Computed values

## Fe2P-type Co2P
PBE results
net magnetization: 0.4 μB per atom

## (110)-oriented tetragonal NiCoMn2 surface in P4/mmm, 4.0 Å film
PBEsol results
net magnetization: 2.2 μB per atom

## rhombohedral AlCo in R-3m
LDA results
net magnetization: 0.4 μB per atom

## (100)-oriented monoclinic NiPd surface in C2/m, 4.3 Å film
PBEsol results
net magnetization: 0.6 μB per atom

## monoclinic VZrHfTe6 in Cm, nanosheet, 1 layer
r2SCAN results
net magnetization: 0.2 μB per atom

## rhombohedral GeCrTe3 in R-3, nanosheet, 1 layer
r2SCAN results
net magnetization: 0.6 μB per atom

## orthorhombic MoV3O8 in Immm
PBEsol results
net magnetization: 0.3 μB per atom

## trigonal Cu3Pt2NiIr3 in P31m
PBEsol results
net magnetization: 0.1 μB per atom

## Co3Ir in P63/mmc
PBEsol results
net magnetization: 1.2 μB per atom

## (110)-oriented tetragonal Al2CoIr surface in P4/mmm, 4.1 Å film
PBEsol results
net magnetization: 0.2 μB per atom

## orthorhombic GaNiS2Br2 in Pmm2, nanosheet, 1 layer
HSE06 results
remark: doubtful
net magnetization: 0.1 μB per atom

## orthorhombic GaCo2FeTi2 in Cmcm
PBEsol results
net magnetization: 0.4 μB per atom

## (100)-oriented perovskite RuCaO3 surface, 11.1 Å film
PBEsol results
net magnetization: 0.3 μB per atom

## (110)-oriented cubic SnFe3 surface in Fm-3m, 4.2 Å film
PBEsol results
net magnetization: 1.8 μB per atom

## CoCu in P-6m2
PBEsol results
net magnetization: 0.8 μB per atom

## monoclinic Mn2P2S3Te3 in Cm, nanosheet, 2 layers
rev-vdW-DF2 results
net magnetization: 0.9 μB per atom